## Si(111) with a full monolayer of atomic H in atop positions, ordered monolayer of the alkyne C20H38 (Si-H* + R-C≡CH → Si-CH=CHR*, R = octadecyl), 3.91 molecules/nm², 2 per cell
rev-vdW-DF2 results
number of gauche defects in the tails: 0 per cell
average number of bonds formed with the substrate: 1 per molecule
average adsorbate–substrate bond length d(C–Si): 1.88 Å

## pristine (001) facet of monoclinic-phase HfO2, ordered monolayer of the carboxylic acid C19H38O2 (R-COOH → RCOO* + H*, R = octadecyl, H* on a surface anion), 3.79 molecules/nm², 1 per cell
rev-vdW-DF2 results
remark: includes a rearrangement of the surface
number of gauche defects in the tails: 0 per cell
average number of bonds formed with the substrate: 3 per molecule
average adsorbate–substrate bond length d(O–Hf): 2.34 Å

## pristine (111) facet of Ag, ordered monolayer of the phosphonic acid C8H19O3P (R-PO(OH)2 → RPO3H* + ½ H2, R = octyl), 3.97 molecules/nm², 2 per cell
rev-vdW-DF2 results
number of gauche defects in the tails: 0 per cell
average number of bonds formed with the substrate: 3 per molecule
average adsorbate–substrate bond length d(O–Ag): 2.38 Å

## pristine (001) facet of monoclinic-phase WO3, ordered monolayer of the thiol C10H5F17S (R-SH → RS* + H*, R = 1H,1H,2H,2H-perfluorodecyl, H* on a surface anion), 3.69 molecules/nm², 2 per cell
rev-vdW-DF2 results
remark: protons moved, so the layer isn't quite the equation's product
number of gauche defects in the tails: 0 per cell
average number of bonds formed with the substrate: 1 per molecule
average adsorbate–substrate bond length d(S–W): 2.83 Å

## pristine (110) facet of Mo, ordered monolayer of the thiol C11H22S (R-SH → RS* + ½ H2, R = undec-10-enyl), 4.09 molecules/nm², 2 per cell
rev-vdW-DF2 results
number of gauche defects in the tails: 0 per cell
average number of bonds formed with the substrate: 3.5 per molecule
average adsorbate–substrate bond length d(S–Mo): 2.52 Å

## pristine (-111) facet of monoclinic-phase ZrO2, ordered monolayer of the alcohol C18H38O (R-OH → RO* + H*, R = octadecyl, H* on a surface anion), 4.51 molecules/nm², 2 per cell
rev-vdW-DF2 results
remark: protons moved, so the layer isn't quite the equation's product
number of gauche defects in the tails: 0 per cell
average number of bonds formed with the substrate: 1 per molecule
average adsorbate–substrate bond length d(O–Zr): 2.26 Å

## OH-covered (0001) face of α-Al2O3 bearing 15.3 bridging OH groups per square nanometre, ordered monolayer of the aminosilane C12H29NSi (O-H* + R-SiMe2(NMe2) → O-SiMe2R* + HNMe2, R = octyl), 2.56 molecules/nm², 2 per cell
rev-vdW-DF2 results
number of gauche defects in the tails: 0 per cell
average number of bonds formed with the substrate: 1 per molecule
average adsorbate–substrate bond length d(Si–O): 1.67 Å

## bare Au(111), ordered monolayer of the phosphonic acid C4H11O3P (R-PO(OH)2 → RPO3H* + ½ H2, R = butyl), 4.58 molecules per nm², 1 per cell
rev-vdW-DF2 results
remark: without the herringbone reconstruction
number of gauche defects in the tails: 0 per cell
average number of bonds formed with the substrate: 2 per molecule
average adsorbate–substrate bond length d(O–Au): 2.27 Å

## pristine (100) facet of Cu, ordered monolayer of the amine C18H39N (R-NH2 → RNH2*, R = octadecyl), 5.26 molecules/nm², 2 per cell
rev-vdW-DF2 results
remark: not every molecule is bonded to the surface
number of gauche defects in the tails: 0 per cell
average number of bonds formed with the substrate: 0.5 per molecule
distance from the adsorbed molecule's N to the surface Cu it is bonded to: 2.08 Å

## bare W(110), ordered monolayer of the alkyne C14H26 (R-C≡CH → RCC* + ½ H2, R = dodecyl), 3.54 molecules per nm², 1 per cell
rev-vdW-DF2 results
number of gauche defects in the tails: 0 per cell
average number of bonds formed with the substrate: 6 per molecule
average adsorbate–substrate bond length d(C–W): 2.21 Å

## bare rutile TiO2(110), ordered monolayer of the thiol C18H38S (R-SH → RS* + H*, R = octadecyl, H* on a surface anion), 5.23 molecules/nm², 2 per cell
rev-vdW-DF2 results
remark: sensitive to the slab's thickness; not every molecule is bonded to the surface; protons moved, so the layer isn't quite the equation's product
number of gauche defects in the tails: 0 per cell
average number of bonds formed with the substrate: 0.5 per molecule
distance from the adsorbed molecule's S to the surface Ti it is bonded to: 2.39 Å

## pristine (0001) facet of Ru, ordered monolayer of the thiol C8H18S (R-SH → RS* + ½ H2, R = octyl), 4.54 molecules/nm², 2 per cell
rev-vdW-DF2 results
number of gauche defects in the tails: 0 per cell
average number of bonds formed with the substrate: 3 per molecule
average adsorbate–substrate bond length d(S–Ru): 2.54 Å

## α-cristobalite SiO2(101) (4.9 single silanols/nm²), ordered monolayer of the aminosilane C15H36N2Si (O-H* + R-SiMe2(NMe2) → O-SiMe2R* + HNMe2, R = 11-aminoundecyl), 2.45 molecules/nm², 2 per cell
rev-vdW-DF2 results
number of gauche defects in the tails: 0 per cell
average number of bonds formed with the substrate: 1 per molecule
average adsorbate–substrate bond length d(Si–O): 1.69 Å

## pristine (0001) facet of Co, ordered monolayer of the carboxylic acid C13H26O2 (R-COOH → RCOO* + ½ H2, R = dodecyl), 5.44 molecules/nm², 2 per cell
rev-vdW-DF2 results
number of gauche defects in the tails: 0 per cell
average number of bonds formed with the substrate: 2 per molecule
average adsorbate–substrate bond length d(O–Co): 1.99 Å

## uncoated TiN(100) substrate, ordered monolayer of the phosphonic acid C10H6F17O3P (R-PO(OH)2 → RPO3H* + ½ H2, R = 1H,1H,2H,2H-perfluorodecyl), 2.8 molecules/nm², 1 per cell
rev-vdW-DF2 results
number of gauche defects in the tails: 0 per cell
average number of bonds formed with the substrate: 2 per molecule
average adsorbate–substrate bond length d(O–Ti): 2.10 Å

## bare Cu2O(111), ordered monolayer of the alcohol C12H26O (R-OH → RO* + H*, R = dodecyl, H* on a surface anion), 4.84 molecules per nm², 3 per cell
rev-vdW-DF2 results
remark: a non-stoichiometric surface may be more stable; not every molecule is bonded to the surface; protons moved, so the layer isn't quite the equation's product; includes a rearrangement of the surface
number of gauche defects in the tails: 0 per cell
average number of bonds formed with the substrate: 0.67 per molecule
average adsorbate–substrate bond length d(O–Cu): 1.95 Å

## bare wurtzite ZnO(10-10), ordered monolayer of the thiol C10H5F17S (R-SH → RS* + H*, R = 1H,1H,2H,2H-perfluorodecyl, H* on a surface anion), 1.99 molecules/nm², 1 per cell
rev-vdW-DF2 results
number of gauche defects in the tails: 0 per cell
average number of bonds formed with the substrate: 2 per molecule
average adsorbate–substrate bond length d(S–Zn): 2.41 Å